At the r²SCAN level, a (101̄1)-oriented Fe1 Ga1 Mn1 surface (space group P6₃/mmc) shows a surface energy σ of 1.81 J/m².
At the DD-r2SCANH with spin-orbit coupling level, Al1 As1 Se1 Zn1 (space group R3m) shows a theoretical band gap Eg of 2.58 eV.
At the GGA-PBEsol level, murdochite-type Ni₆MnO₈ (remark: the magnetic order is undecided) shows a net magnetization of 0.20 μB/atom.
At the r²SCAN level, a (101̄0)-oriented Bi2 Fe1 Y6 surface (space group P6̄2m) shows a work function Φ of 3.10 eV.
At the r²SCAN level, a boron interstitial in As4 La1 Pd6 (space group P6̄m2) shows a binding energy Eb of one inserted B atom of -0.38 eV, an excess volume of the cell with one added B atom over the pristine cell of 10.6 Å^3 and a M_tot(host cell + one B atom) − M_tot(host cell) of 0.00 μ_B.
According to r²SCAN, UZnGe2 (space group P4/mmm) has a V/N of 19.0 Å³/atom.
At the r2SCAN+rVV10 level, Ni1 Sr4 (space group Cmce) shows a G of 9 GPa and a Young's modulus of 23 GPa.
At the r2SCAN+rVV10 level, CuMg2InS4 (space group I-42m) shows a D_calc of 3.40 g/cm^3, a decomposition energy ΔEd (compound minus competing phases) of 42 meV/atom and a cohesive energy (E_coh) of 3.96 eV per atom.